rev-vdW-DF2//r²SCAN+rVV10 predicts that MeOH adsorbed on AlN(10-10), with one F on each top Al and one H on each top N (adsorbed as the whole molecule, 1.08 per square nanometre) (remark: not checked against measurements) has an adsorption energy (negative if bound) of -0.70 eV.
ωB97M-V//r²SCAN+rVV10 gives OH on the clean SrO-terminated tetragonal SrTiO3(001) surface (adsorbed as the whole molecule, 0.83 per square nanometre) (remark: not checked against measurements; the real surface's reconstruction is left out) an adsorption energy (negative if bound) of -1.55 eV.
rev-vdW-DF2 gives PtCl2(CO)2 adsorbed on Si-terminated PtSi(011) (axes b < a < c) precovered with 3.8 CH3 per nm² (in-plane cell area 1.58 nm²) (remark: this method missed its lab check on clean surfaces; the layer rearranges into a higher form than its reference, and a lower one may exist; an adsorbed state may be short-lived; it may split as it lands) an adsorption energy (negative if bound) of -0.61 eV.
rev-vdW-DF2 predicts that NH3(ads) on F-precovered Mo(321) with an F areal density of 10.8 × 10^14 cm⁻² (in-plane cell area 1.11 nm²) (remark: this method missed its lab check on clean surfaces) has an adsorption energy (negative if bound) of -0.81 eV and a change in adsorption energy from the clean surface (positive if weaker) of 0.37 eV.
ωB97M-V//r²SCAN+rVV10 gives adsorbed SiH2Cl2 on clean InAs(110) (adsorbed as the whole molecule, 0.64 per square nanometre) (remark: the same calculation in r2SCAN+rVV10 missed its lab check; at best metastable, as a reacted form is lower in r2SCAN+rVV10) an adsorption energy (negative if bound) of -0.63 eV.
r²SCAN+rVV10 predicts that WCl5 adsorbed on the clean Ni(111) surface (adsorbed as the whole molecule, 1.20 per square nanometre) (remark: this method missed its lab check) has an adsorption energy (negative if bound) of -4.11 eV.
RPBE//rev-vdW-DF2 gives Si2Cl6 adsorbed on Si-terminated Mo3Si(110) precovered with 14.8 O per nm² (1.35 nm² cell) (remark: the same calculation in rev-vdW-DF2 missed its lab check on clean surfaces; the surface itself rearranges; the layer rearranges into a lower form than its reference; the layer has a lower arrangement that the search missed) an adsorption energy (negative if bound) of 0.22 eV.
optB88-vdW//rev-vdW-DF2 gives CH4* on CH3-precovered Rh(211), 7.5 CH3 nm⁻² (in-plane cell area 1.07 nm²) (remark: the same calculation in rev-vdW-DF2 missed its lab check on clean surfaces) an adsorption energy (negative if bound) of -0.18 eV and a change in adsorption energy from the clean surface (positive if weaker) of 0.08 eV.
r²SCAN+rVV10 predicts that PH3/Ge(111)-(2×2) adatom/rest-atom reconstruction (bare) (adsorbed as the whole molecule, 0.60 per square nanometre) (remark: this method missed its lab check) has an adsorption energy (negative if bound) of -0.34 eV.
r²SCAN+rVV10 predicts that ZrCl4 adsorbed on F-terminated Si(111), with one F on each top Si atom (adsorbed as the whole molecule, 0.87 per square nanometre) (remark: not checked against measurements; an idealized termination; at best metastable, as a reacted form is lower in r2SCAN+rVV10) has an adsorption energy (negative if bound) of -0.37 eV.
RPBE//rev-vdW-DF2 predicts that Si3H8 adsorbed on Ru/Si-terminated CsCl-type RuSi(110) precovered with 6.2 CO per nm² (in-plane cell area 0.97 nm²) (remark: the same calculation in rev-vdW-DF2 missed its lab check on clean surfaces; it may split as it lands) has an adsorption energy (negative if bound) of 0.21 eV.
rev-vdW-DF2//r²SCAN+rVV10 gives Ta(NtBu)(NEt2)3 adsorbed on chlorinated monoclinic HfO2(-111), with 2.3 terminal Cl and 6.9 bridging Cl per nm² (adsorbed as the whole molecule, 0.57 per square nanometre) (remark: not checked against measurements) an adsorption energy (negative if bound) of -0.88 eV.
ωB97M-V//r²SCAN+rVV10 gives SiMeCl3 adsorbed on bare monoclinic ZrO2(-111) (adsorbed as the whole molecule, 0.75 per square nanometre) (remark: not checked against measurements; at best metastable, as a reacted form is lower in r2SCAN+rVV10) an adsorption energy (negative if bound) of -1.60 eV.
optB88-vdW//rev-vdW-DF2 predicts that NO* on CH2CHCH2-precovered Ru(0001), 2.9 CH2CHCH2 nm⁻² (in-plane cell area 1.02 nm²) (remark: the same calculation in rev-vdW-DF2 missed its lab check on clean surfaces) has an adsorption energy (negative if bound) of -2.97 eV and a change in adsorption energy from the clean surface (positive if weaker) of -0.17 eV.
rev-vdW-DF2 predicts that CH3(ads) on Cl-precovered Ir(111) with an Cl areal density of 7.8 × 10^14 cm⁻² (in-plane cell area 1.03 nm²) (remark: this method missed its lab check on clean surfaces; the layer rearranges into a higher form than its reference, and a lower one may exist; the search may have missed a lower arrangement of the layer) has an adsorption energy (negative if bound) of -1.74 eV and a change in adsorption energy from the clean surface (positive if weaker) of 0.48 eV.
optB88-vdW//rev-vdW-DF2 predicts that Ni(dmap)2 adsorbed on Ni/Si-terminated NiSi(111) precovered with 13.0 Si per nm² (1.54 nm² cell, dmap: 1-dimethylamino-2-propoxide) (remark: the same calculation in rev-vdW-DF2 missed its lab check on clean surfaces; the search may have missed a lower arrangement of the layer) has an adsorption energy (negative if bound) of -1.99 eV.
rev-vdW-DF2//r²SCAN+rVV10 gives EtSH adsorbed on zinc-blende ZnS(110), with one H2S for each top Zn, a third of them split into SH and H (adsorbed as the whole molecule, 0.82 per square nanometre) (remark: not checked against measurements; at best metastable, as a reacted form is lower in r2SCAN+rVV10) an adsorption energy (negative if bound) of -0.36 eV.
RPBE-D3//r²SCAN+rVV10 gives NO adsorption on Si0.5Ge0.5(100), each dimer OH-terminated at Si and H-terminated at Ge, in an alternating (zigzag) arrangement along the row (adsorbed as the whole molecule, 0.82 per square nanometre) (remark: not checked against measurements; one random arrangement of the alloy; at best metastable, as a reacted form is lower in r2SCAN+rVV10) an adsorption energy (negative if bound) of -0.18 eV.
HSE06-D3//r²SCAN+rVV10 gives MoCl5 adsorbed at a hydroxylated wurtzite ZnO(0001) surface bearing 5.6 OH in bridging sites per nm² (adsorbed as the whole molecule, 0.92 per square nanometre) (remark: not checked against measurements; partly dissociated, with a bond stretched by over 18%; the slab has an unscreened polarization field; at best metastable, as a reacted form is lower in r2SCAN+rVV10; a bond of the surface opens) an adsorption energy (negative if bound) of -5.26 eV.
rev-vdW-DF2 predicts that atomic I adsorbed on Si-terminated IrSi(011) (axes b < a < c) precovered with 19.1 Ir per nm² (in-plane cell area 1.57 nm²) (remark: this method missed its lab check on clean surfaces; the surface itself rearranges) has an adsorption energy (negative if bound) of -3.11 eV and a change in adsorption energy from the clean surface (positive if weaker) of -0.55 eV.
r²SCAN+rVV10 gives SiH3(NMe2) adsorbed on bare Ag(111) (coverage 0.87 per nm², intact) (remark: this method missed its lab check) an adsorption energy (negative if bound) of -0.82 eV.
r²SCAN+rVV10//rev-vdW-DF2 gives SiHCl3 adsorbed on silicon-terminated CoSi2(111) after deposition of 16.1 at./nm² of silicon (in-plane cell area 1.12 nm²) (remark: the same calculation in rev-vdW-DF2 missed its lab check on clean surfaces) an adsorption energy (negative if bound) of -0.37 eV and a change in adsorption energy from the clean surface (positive if weaker) of 0.03 eV.
r²SCAN+rVV10//rev-vdW-DF2 predicts that CO* on Si-terminated RhSi(011) (MnP prototype, b < a < c) at a preadsorbed Cl coverage of 2.5 nm⁻² (in-plane cell area 1.58 nm²) (remark: the same calculation in rev-vdW-DF2 missed its lab check on clean surfaces) has an adsorption energy (negative if bound) of -1.46 eV and a change in adsorption energy from the clean surface (positive if weaker) of -0.14 eV.
r²SCAN+rVV10 predicts that GaEt3 on bare Pd(111) (adsorbed as the whole molecule, 0.95 per square nanometre) (remark: this method missed its lab check; at best metastable, as a reacted form is lower in r2SCAN+rVV10) has an adsorption energy (negative if bound) of -1.69 eV.
rev-vdW-DF2 gives adsorbed CO2 on Al/Ru-terminated RuAl(110) (remark: this method missed its lab check) an adsorption energy (negative if bound) of -0.64 eV and a formation energy (against H2O(g), CH4(g) and H2(g)) of 1.34 eV.
rev-vdW-DF2//r²SCAN+rVV10 predicts that OH on fluorinated MgO(111) carrying 13.1 bridge-bonded F per nm² (adsorbed as the whole molecule, 1.09 per square nanometre) (remark: not checked against measurements) has an adsorption energy (negative if bound) of -0.10 eV.
rev-vdW-DF2//r²SCAN+rVV10 predicts that SiMe2(NMe2)2 adsorbed on 4H-SiC(0001), with one H on each top Si atom (adsorbed as the whole molecule, 1.02 per square nanometre) (remark: not checked against measurements) has an adsorption energy (negative if bound) of -0.41 eV.
r²SCAN+rVV10//rev-vdW-DF2 gives O2 on Si-terminated tetragonal WSi2(112) with 12.9 preadsorbed O atoms per nm² (in-plane cell area 1.24 nm²) (remark: the same calculation in rev-vdW-DF2 missed its lab check on clean surfaces; the surface itself rearranges; the layer rearranges into a higher form than its reference, and a lower one may exist; it may split as it lands; may include a further rebuilding of the surface) an adsorption energy (negative if bound) of -2.90 eV.
rev-vdW-DF2 gives Al(MeCp) adsorbed on Al-terminated D023-ZrAl3(110) (remark: this method missed its lab check) an adsorption energy (negative if bound) of -1.91 eV and a formation energy (against Al(s), CH4(g) and H2(g)) of 5.32 eV.
rev-vdW-DF2//r²SCAN+rVV10 predicts that HNMe2 adsorbed on β-Si3N4(0001) with 6.0 Cl and 6.0 NH per nm² (adsorbed as the whole molecule, 0.67 per square nanometre) (remark: not checked against measurements) has an adsorption energy (negative if bound) of -0.27 eV.
RPBE//rev-vdW-DF2 gives SiH3Cl adsorbed on Si-terminated TaSi2(10-12) precovered with 15.7 F per nm² (1.53 nm² cell) (remark: the same calculation in rev-vdW-DF2 missed its lab check on clean surfaces; the surface itself rearranges; the layer rearranges into a lower form than its reference; an adsorbed state may be short-lived; it may split as it lands; the layer has a lower arrangement that the search missed; the search may have missed a lower arrangement of the layer; may include a further rebuilding of the surface) an adsorption energy (negative if bound) of 0.15 eV.
optB88-vdW//rev-vdW-DF2 gives TiCpCl3 adsorbed on Al-terminated γ-TiAl(110) precovered with 6.6 H per nm² (in-plane cell area 1.37 nm²) (remark: the same calculation in rev-vdW-DF2 missed its lab check on clean surfaces; the layer rearranges into a lower form than its reference) an adsorption energy (negative if bound) of -1.94 eV.